With HSE06, we obtain for Ba2MnHgS4 [P4/mmm] (+3% shear strain between [100] and [001]) a calculated band gap E_g of 0.0 eV.

With PBEsol, we obtain for L21 MnPd2Ge an average volume per atom of 14 Å^3/atom.

With LDA, we obtain for WCrO6 [P2_1/m] (+3% biaxial strain in the (001) plane, other dimensions held) a calculated lowest direct band-gap energy E_dir of 1.505 eV.

Calculations on monoclinic sodium hydroxide [P2_1/m] (+1.6% uniaxial strain along [001]) with HSE06@PBE yield a calculated band gap E_g of 4.5 eV.

Calculations on BAl2N3 [I-4m2] with PET-MAD-S 1.6 (machine-learned potential) (remark: without LO-TO splitting) yield a top zone-centre optical mode of 1015 cm-1.

Calculations on CuAu-I Ga0.5Al0.5As with GW (G0W0@PBE) yield a calculated band gap E_g of 1.3 eV.

With rev-vdW-DF2, we obtain for Ba3SnI8 [P3m1] a formation energy of -1.7 eV atom⁻¹.

With PET-MAD-S 1.6 (machine-learned potential), we obtain for Rb3BiSbCl9 [P3m1] an average volume per atom of 33 Å^3/atom.

Calculations on ordered Si0.625Ge0.375 [P-43m] (at 2 GPa) with PBE+D3(BJ) yield a harmonic average of the effective mass of holes over crystal directions of 0.179 m₀.

With SCAN, we obtain for CsSnCl2Br perovskite [P4/mmm] (+1% biaxial strain in the (001) plane) an E_strained − E_unstrained of 1.257 meV per atom and a mean in-plane stress (negative in compression) of 0.643 GPa.

Calculations on In2AlSb3 [P3m1] with LDA yield an average volume per atom of 31 Å^3/atom.

With r2SCAN+D3(BJ), we obtain for AgGaSeTe [R3m] (on the lattice of InGaSeTe) an electronic DOS in a window of about ±0.2 eV centered on the Fermi energy of 0.732 states/eV per atom and a ⟨v_F⟩ of 4.168 10⁵ m/s.

With r2SCAN, we obtain for ordered Hg0.5Cd0.5S0.75Se0.25 [P3m1] a ρ of 6.238 g/cm^3, a mean NN distance of 2.572 Å, a cell length a of 4.226 Å, a lattice parameter c of 13.79 Å and an average Cd-site bond length (4 nearest neighbors) of 2.598 Å.

Calculations on SbSBr [Pnma] (on the lattice of SbSI) with HSE06@PBE yield a calculated lowest direct band-gap energy E_dir of 2.536 eV. In experiments on unstrained SbSBr (SbSI type, Pnma), the band gap is 2.22 eV.

Calculations on NbCrB7C [Pm] (on the lattice of VCrB7C) with LDA yield an electronic DOS in a window of about ±0.2 eV centered on the Fermi energy of 0.104 states/eV per atom.

Calculations on lithium indium oxide (LiInO2) [I4_1/amd] (+2.4% biaxial strain in the (001) plane) with PBEsol yield an average volume per atom of 11 Å^3/atom.

With RPBE+D3, we obtain for InB3Sb4 [P-43m] a formation energy of 0.5 eV atom⁻¹.

Calculations on Ni4Mn3Al [Im-3m] with PBE yield an electronic DOS in a window of about ±0.2 eV centered on the Fermi energy of 0.783 states/eV per atom, a DOS spin polarization near E_F of -45.83 % and a largest atomic spin magnetic moment of 3.363 μ_B.

With PBEsol, we obtain for ordered Ca0.5Sr0.5TiO3 [P4/mmm] an average volume per atom of 12 Å^3/atom.

With PBEsol, we obtain for LiMg2Ag [Fm-3m] (+1.5% uniaxial strain along [111]) an average volume per atom of 18 Å^3/atom.

With PBEsol, we obtain for TaGeSi [P3_212] (+2% biaxial strain in the (11-20) plane) a lattice strain perpendicular to the (11-20) planes of -0.917 %.

Calculations on IrO2 [P42/mnm] (-1% uniaxial strain along [001]) with r2SCAN yield a lowest optical-branch frequency at the BZ center (negative for an imaginary mode) of 174.9 cm-1.

With PBE+D3(BJ), we obtain for a two-dimensional crystal of ordered InTe0.25Se0.625S0.125 (-3% uniaxial strain in its plane, at right angles to a shortest lattice vector) an E_vac − E_CBM of 4.1 eV.

With PBEsol, we obtain for kesterite-type CZTSe (-2.25% uniaxial strain along [001], other dimensions held) an E_strained − E_unstrained of 3.073 meV per atom and a uniaxial normal stress (compression negative) of -1.895 GPa.

With PBE+D3(BJ), we obtain for CuAlAsCl [R3m] (remark: doubtful) an electronic DOS in a window of about ±0.2 eV centered on the Fermi energy of 0.144 states/eV per atom.

With PBE, we obtain for ordered Zr0.5Ti0.5Ge [P2/m] an electronic DOS in a window of about ±0.2 eV centered on the Fermi energy of 0.505 states/eV per atom and a ⟨v_F⟩ of 3.511 10⁵ m/s.

With revPBE+D3(BJ), we obtain for wurtzite aluminum antimonide [P6_3mc] a bulk elastic modulus of 58 GPa. Measurements on AlSb (zincblende, F-43m) find a bulk modulus of 59 GPa.

Calculations on Pb2CGe [R3m] with PBE yield an average volume per atom of 22 Å^3/atom.

Calculations on LiAgSe [P4/nmm] (+2% biaxial strain in the (001) plane, other dimensions held) with PBEsol yield an E_strained − E_unstrained of 4.822 meV per atom and a mean in-plane stress (negative in compression) of 2.212 GPa.

Calculations on IrNi3Ge2Si2 [Pm] (+2% biaxial strain in the (001) plane) with RPBE yield a calculated band gap E_g of 0.0 eV.

Calculations on Au3PdCu4Sn4 [Amm2] (-0.75% uniaxial strain along [100]) with PBE yield an electronic DOS in a window of about ±0.4 eV centered on the Fermi energy of 0.321 states/eV per atom and a uniaxial normal stress (compression negative) of -0.853 GPa.

Calculations on Fe3Cu3Sn2 [P-6m2] with MACE-MPA-0 (machine-learned potential) yield an average volume per atom of 14 Å^3/atom.